DFT results

Compound  Space group  System  Theory  Remark  Result
amorphous Si3N4 with 4.3 NH2 and 4.3 NH per nm²  -  tetrakis(dimethylamido)hafnium adsorbed on a full inhibitor layer of butyltrihydroxysilane (bound by Si(nBu)(OH)3 + NH2* → SiC4H11O3* + NH3; 3.4 per nm²), 1.16 nm² cell  transition-state theory on optB88-vdW//r2SCAN+rVV10  not checked against measurements; one patch of a glass that a learned potential made; the slab has a lower form; with estimated vibrations  activation energy for molecular desorption from the Arrhenius equation at 250 °C 0.97 eV; log10 of the first-order rate constant for molecular desorption in s⁻¹ at 150 °C 7.5; log10 of the first-order rate constant for molecular desorption in s⁻¹ at 250 °C 9.8; log10 of the first-order rate constant for molecular desorption in s⁻¹ at 350 °C 11.2
supported Ru_4 cluster on bare m-HfO2(-111)  -  lowest-energy structure found, unreacted with the surface  DFT-PBEsol  the same calculation in r2SCAN+rVV10 missed its lab check; rests on an intact structure that is metastable against reacting with the surface  Eb/n relative to isolated adatoms (positive = attractive) 1.47 eV; energy to remove one atom from the cluster as an isolated adatom 2.28 eV
amorphous InGaZnO_x (In/Ga/Zn molar ratio 2/1/2)  -  O atom (neighbours Ga at 1.80 Å (which has 4 O), Zn at 1.91 Å (4 O), Zn at 1.94 Å (4 O); 3.54 Å from the defect) at an O vacancy (charge +2; the missing O was bonded to 1 In and 3 Zn; nearest metals Zn at 1.8 Å, Zn at 2.7 Å, In at 3.1 Å, Zn at 3.5 Å and Ga at 3.6 Å), broadened by 1 eV, energy scale aligned to the experimental peak of ZnO  r2SCAN with half a core hole  such values missed their lab check; a learned potential made the glass; includes a lasting rearrangement of the glass  E_onset (O K-edge, σ = 0.25 Mb) 532.13 eV; O K-edge XAS intensity-weighted average energy (IWAE, 528–548 eV) 539.04 eV; photon energy of the 1st of 2 absorption maxima at the oxygen K edge 536.0 eV; energy of the 2nd of 2 maxima in the oxygen K-edge X-ray absorption spectrum 542.1 eV
Ni-Al compound NiAl  Pm-3m  suspended (110)-oriented film, 0.81 nm in thickness,, 4 atomic layers thick, [1-10] transport direction, T = 300 K  PBEsol on rescaled r2SCAN geometries  not checked against measurements  Sharvin conductance per width GSh/W at a Fermi-level offset of -0.2 eV 9.15 G₀/nm; Sharvin conductance per width GSh/W at a Fermi-level offset of -0.1 eV 10.4 G₀/nm; Sharvin conductance per width GSh/W at a Fermi-level offset of +0.1 eV 11.9 G₀/nm; Sharvin conductance per width GSh/W at a Fermi-level offset of +0.2 eV 12.2 G₀/nm
amorphous SiO2 film surface with an areal OH density of 4.1/nm²  -  tetrakis(dimethylamido)hafnium adsorbed on a full inhibitor layer of tris(dimethylamino)(methyl)silane (bound by SiMe(NMe2)3 + H* → SiC5H15N2* + C2H7N; 1.4 per nm²), less one molecule per cell,, 1.45 nm² supercell  ωB97M-V//r2SCAN+rVV10  not checked against measurements; one patch of a glass that a learned potential made; the slab has a lower form  adsorption energy for molecular (undissociated) adsorption, negative if favorable -1.26 eV
monoclinic ZrO2  P21/c  Ru on Zr's site, net spin 1 μB at charge -3 and 0 μB at charge -4, in a metastable form at charge -3  HISS  one charge is never the lowest (negative U); a lower electronic state was found; such values missed their lab check  reorganisation energy λ for q = -3, starting at the q = -4 equilibrium geometry 1.88 eV; reorganisation energy λ for q = -4, starting at the q = -3 equilibrium geometry 1.83 eV
2×1-reconstructed Si(100) slab with both atoms of every dimer singly Cl-terminated  -  surface Si atom (bonded to 3 Si, and to Si of the adsorbate; 1.8 Å below the adsorbate-free surface's top heavy atom) beside reacted Si2H6 (split into ClH3Si (with Cl from the slab, with no bond to the surface) and SiH3 (on Si)), 0.85 nm⁻² coverage  HSE06 ΔSCF on r2SCAN+rVV10 geometries  its lab check passed, but had no case like this; other products may be lower  Si 2p3/2 BE (vs. E_vac of the adsorbate-free surface, one-point calibration to experiment) 105.06 eV; Si 2p3/2 BE shift from the substrate signal -0.01 eV
gas-phase reaction [BH2(NEt2)]2 → 2 BH2(NEt2)  -  -  a collision-limit estimate on CCSD(T)//PBE0-D3(BJ)  not checked against measurements; at the collision or kT/h limit  upper-limit estimate of log10(k∞ / s⁻¹) at T = 300 °C 13.1
[Sb(NH3)(OH)3](aq)  -  seesaw geometry, singlet state  ωB97M-V/SMD//B3LYP-D4 with no outer waters  -  IAO charge on Sb 1.56 e; intrinsic atomic orbital charge on the ammonia ligand 0.19 e; mean IAO charge of the hydroxo ligands -0.58 e; charge of the most positive hydrogen atom in the intrinsic atomic orbital basis 0.386 e
InGaZnO4 (amorphous, quench rate = 270 K/ps)  -  O atom (neighbours Ga at 1.81 Å (which has 4 O), In at 2.07 Å (6 O), In at 2.26 Å (6 O)), melt-quench model no. 1, without defects, 1 eV smearing, energy calibration from the experimental ZnO peak position  r2SCAN with a full core hole  not checked against measurements; a learned potential made the glass  O K-edge XANES peak height (absolute cross section, peak 1 of 3) 1.04 Mb; O K-edge absorption cross section at the 2nd of 3 peaks 0.81 Mb; oxygen K-edge X-ray absorption cross section at peak 3 of 3 0.64 Mb
capacitor stack at 0 V (film: wurtzite GaN (0001), both electrodes: Ru (0001))  -  8 cation planes thick, hcp Ru strained to fit the film, abrupt single-domain model, at the interface that the polarization points toward  r2SCAN+rVV10  not checked against measurements; the film reconstructed here  interfacial Ga–Ru contact density (Ga in the film, Ru in the electrode) 22.8 per nm²; minimum d(Ga–Ru) across the interface (film Ga, electrode Ru) 2.54 Å; average Ga–Ru contact length (Ga in the film, Ru in the electrode) 2.80 Å
an isolated pair of neutral Ne and Ga atoms  -  lowest electronic state found, relative to the separate atoms  scalar-relativistic MP2  not checked against measurements  interaction energy ΔE_int at 1.8 Å 1.787 eV; interaction energy ΔE_int at 2 Å 0.926 eV; interaction energy ΔE_int at 2.2 Å 0.479 eV; interaction energy ΔE_int at 2.4 Å 0.241 eV; interaction energy ΔE_int at 2.6 Å 0.114 eV; interaction energy ΔE_int at 2.8 Å 0.049 eV
Ni(iPr-amd) adsorbed on Ni-terminated δ-Ni2Si(100) (axes b < a < c)  -  iPr-amd: N,N'-diisopropylacetamidinate  optB88-vdW//rev-vdW-DF2  the same calculation in rev-vdW-DF2 missed its lab check  ΔE_form (ref. Ni(s), CH4(g), NH3(g), H2(g)) 4.82 eV
the gas-phase reaction S(OEt)2 → S(OH)(OEt) + C2H4  -  -  transition-state theory on ωB97M(2)//ωB97M-V  not checked against measurements  log10 of the first-order rate coefficient at the high-pressure limit, in s⁻¹, at 200 °C -13.6; log10 of the first-order rate coefficient at the high-pressure limit, in s⁻¹, at 300 °C -8.8; log10 of the first-order rate coefficient at the high-pressure limit, in s⁻¹, at 400 °C -5.4
pair of neutral In and Sb atoms in vacuum  -  lowest-lying state found, measured from the free-atom dissociation limit  scalar-relativistic r2SCAN  not checked against measurements  interaction energy ΔE_int at 0.8 Å 708.3 eV; interaction energy ΔE_int at 0.9 Å 452.8 eV; interaction energy ΔE_int at 1 Å 288.1 eV; interaction energy ΔE_int at 1.1 Å 182.7 eV; interaction energy ΔE_int at 1.2 Å 116.5 eV; interaction energy ΔE_int at 1.3 Å 74.95 eV
wurtzite GaN  P63mc  Li on Ga's site next to interstitial F, in its lowest form at each charge  DD-r2SCAN  not checked against measurements  P_min (q = -1, EF at VBM), lowest principal value of the elastic dipole tensor Pij (P > 0 for expansion) 6.5 eV; intermediate principal value of the elastic dipole tensor (positive = expansive) for charge state -1, Fermi level at the VBM 8.1 eV; P_max(q = -1, EF = E_VBM), largest eigenvalue of the elastic dipole tensor (positive = expansion) 19.9 eV